Computed values

- Ra2MgCaSe4 (P2/m): r²SCAN directionally averaged hole effective mass (harmonic mean) 0.412 m_e